Calculated properties

Within r2SCAN+rVV10, a C atom (bonded to H and 2 C, and to Si of the surface) of adsorbed MgCp2 (with a ligand detached from its metal) on clean (010) face of orthorhombic NiSi (Pnma, shortest axis b) (at a coverage of 0.89/nm²) (remark: the thin slab distorts; the surface is metastable, as it has a lower form; partly dissociated, with a bond stretched by over 18%; at best metastable, as a reacted form is lower) is found to have a d(C–H) of 1.09 Å, a C-C bond length (min) of 1.46 Å, a largest bonded C–C distance of 1.49 Å, a length of the C-Si bond to the substrate of 2.00 Å and a height z (z = 0 at the top heavy atom of the adsorbate-free surface) of 2.0 Å.
Within r2SCAN+rVV10, a C atom (bonded to 3 H and Si; C-Si 1.85 Å; one of 2 alike) of intact adsorbed SiMe3(NMe2) on Si(111)-2×2 with adatoms plus rest atoms, clean (at a coverage of 0.65/nm²) (remark: the real surface's full reconstruction is left out) is found to have a d(C–H) of 1.09 Å and a height z (z = 0 at the top heavy atom of the adsorbate-free surface) of 2.4 Å.
A C atom (in C3H9Si; bonded to 3 H and Si; one of 3 alike) of reacted SiMe3Cl (split into C3H10OSi (with OH from the slab, with no bond to the surface) and Cl (on Ga)) on GaN(0001) with its top Ga layer fully capped by OH and H2O in a 3:1 ratio (at a coverage of 0.95/nm²) was studied in r2SCAN+rVV10 (remark: the slab has an unscreened polarization field; the surface is metastable, as it has a lower form; other products may be lower), where its d(C–H) equals 1.09 Å, its d(C–Si) equals 1.86 Å and its height z (z = 0 at the top heavy atom of the adsorbate-free surface) equals 3.5 Å.
A C atom (in C4H8O; bonded to 3 H and C) of reacted butanal (turned into C4H9O2 (with OH from the slab, on Ti)) on hydroxylated (001) face of anatase-phase TiO2 bearing 4.7 terminal OH groups per square nanometer (at a coverage of 0.78/nm²) was studied in r2SCAN+rVV10 (remark: the real surface's full reconstruction is left out; other products may be lower), where its d(C–H) equals 1.09 Å, its bonded C–C distance equals 1.52 Å and its height z (z = 0 at the top heavy atom of the adsorbate-free surface) equals 2.4 Å.
A C atom (bonded to 3 H and C; C-C 1.49 Å) of intact adsorbed acetylacetone (enol) on adsorbate-free β-Ga2O3(010) (at a coverage of 0.73/nm²) was studied in r2SCAN+rVV10 (remark: the surface is metastable, as it has a lower form; at best metastable, as a reacted form is lower; a bond of the surface opens), where its d(C–H) equals 1.09 Å and its height z (z = 0 at the top heavy atom of the adsorbate-free surface) equals 2.8 Å.
A C atom (in C4H10AlO; bonded to 3 H and C; one of 2 alike) of the adsorbed product of the step AlMe2(OiPr) → AlMe(OiPr)* + Me* on bare Ge(100) slab with p(2×2) dimer buckling (at a coverage of 0.78/nm²) was studied in r2SCAN+rVV10 (remark: the product may have lower forms), where its d(C–H) equals 1.09 Å, its bonded C–C distance equals 1.51 Å and its height z (z = 0 at the top heavy atom of the adsorbate-free surface) equals 2.3 Å.
A C atom (in C7H9Ru; bonded to H, 2 C and Ru; one of 4 alike) of the adsorbed product of the step Ru(EtCp)2 → Ru(EtCp)* + EtCp* on O-covered Ir(111) (0.25 ML, fcc sites, 2×2) (at a coverage of 0.98/nm²) was studied in r2SCAN+rVV10 (remark: the product may have lower forms), where its d(C–H) equals 1.08 Å, its bonded C–C distance equals 1.43 Å, its d(C–Ru) equals 2.20 Å and its height z (z = 0 at the top heavy atom of the adsorbate-free surface) equals 2.5 Å.
Within r2SCAN+rVV10, a C atom (bonded to H, N and C; one of 2 alike) of intact adsorbed pyridine on pristine (0001) facet of hexagonal-phase La2O3 (at a coverage of 0.83/nm²) is found to have a d(C–H) of 1.09 Å, a d(C–N) of 1.34 Å, a bonded C–C distance of 1.39 Å and a height z (z = 0 at the top heavy atom of the adsorbate-free surface) of 2.2 Å.
A C atom (in C9H21O3Ti; bonded to H, O and 2 C; one of 3 alike) of the adsorbed product of the step O-SiMe3* + Ti(OiPr)4 → O-Ti(OiPr)3* + SiMe3(OiPr) (earlier: SiMe3(NMe2) binds at O-H and loses NMe2 as HNMe2) on (101)-oriented α-cristobalite SiO2 with a single-silanol surface concentration of 4.9 × 10¹⁴ cm⁻² (at a coverage of 0.61/nm²) was studied in r2SCAN+rVV10 (remark: the product may have lower forms), where its d(C–H) equals 1.10 Å, its d(C–O) equals 1.44 Å, its bonded C–C distance equals 1.52 Å and its height z (z = 0 at the top heavy atom of the adsorbate-free surface) equals 2.5 Å.
A C atom (bonded to H and 2 C; one of 4 alike) of intact adsorbed MgCp2 on hydroxylated m-ZrO2(-111) at a bridging OH coverage of 4.5 nm⁻² (at a coverage of 0.75/nm²) was studied in r2SCAN+rVV10 (remark: partly dissociated, with a bond stretched by over 18%; a bond of the surface opens), where its d(C–H) equals 1.08 Å, its C-C bond length (min) equals 1.39 Å, its largest bonded C–C distance equals 1.43 Å and its height z (z = 0 at the top heavy atom of the adsorbate-free surface) equals 1.6 Å.
A surface C atom (bonded to H and 3 Si; 0.1 Å below the adsorbate-free surface's top heavy atom) beside reacted acetic acid (split into C2H3O2 (on C and Si) and H (on C)) on bare 4H-SiC(11-20) (coverage 0.93 per nm²) was studied in r2SCAN+rVV10 (remark: other products may be lower), where its d(C–H) equals 1.09 Å, its minimum C–Si bond length equals 1.80 Å and its length of the longest carbon–silicon bond equals 1.89 Å.
Within r2SCAN+rVV10, a C atom (in C2H3O; bonded to 3 H and C) of reacted acetic acid (split into C2H3O (on Ta), O (on Ta) and H (on Ta)) on bare θ-TaN(0001), ending in Ta (coverage 1.12 per nm²) (remark: the surface is metastable, as it has a lower form; other products may be lower) is found to have a d(C–H) of 1.09 Å, a bonded C–C distance of 1.50 Å and a height z (z = 0 at the top heavy atom of the adsorbate-free surface) of 2.9 Å.
A C atom (in C4H10AlO4; bonded to 3 H and C; one of 2 alike) of the adsorbed product of the step O-AlMe(OiPr)* + O3 → O-AlMe(OCMe2-OOOH)* (earlier: AlMe2(OiPr) monomer binds at O-H and loses Me as CH4) on hydroxylated (0001) surface of α-Al2O3 with a bridging OH density of 15.3 nm⁻² (at a coverage of 0.73/nm²) was studied in r2SCAN+rVV10 (remark: the product may have lower forms), where its d(C–H) equals 1.09 Å, its bonded C–C distance equals 1.52 Å and its height z (z = 0 at the top heavy atom of the adsorbate-free surface) equals 4.2 Å.
A C atom (in CH3; bonded to 3 H, and to Pt of the surface) of the adsorbed product of the step OMe* → O* + CH3* (earlier: OMe is adsorbed alone) on bare Pt(111) (coverage 0.94 per nm²) was studied in r2SCAN+rVV10 (remark: the program warned about the relaxation's electronic state; the product may have lower forms), where its d(C–H) equals 1.09 Å, its length of the C-Pt bond to the substrate equals 2.06 Å and its height z (z = 0 at the top heavy atom of the adsorbate-free surface) equals 2.4 Å.